{"formula": "BaTiF6", "sg": "R-3, No. 148", "xc": "r²SCAN", "effective mass of electrons in the (001) plane [m_0]": 40, "conduction-band effective mass along c [m_0]": 24}
{"formula": "Ca2HfSnO6", "sg": "P21/c", "xc": "r²SCAN", "electron effective mass in a direction tilted 6 degrees from the perpendicular to the ab plane [m_0]": 0.59, "electron effective mass along the b axis [m_0]": 0.63, "effective electron mass at 6° to the a direction [m_0]": 0.78}
{"formula": "AgTeO4", "sg": "P-1, No. 2", "xc": "r²SCAN", "electron effective mass along a direction 18° from [001] [m_0]": 2.0, "electron effective mass m* along a direction tilted 29° from the reciprocal axis a* [m_0]": 4.2, "effective mass of electrons at an angle of 18° to [110] [m_0]": 9.8}
{"formula": "K3TiBr7", "sg": "Cm, No. 8", "xc": "r2SCAN+rVV10", "electron effective mass along the b axis [m_0]": 6.4, "effective electron mass m*e (∥ [10−1]) [m_0]": 7.7, "effective mass of electrons at an angle of 13° to [101] [m_0]": 8.8}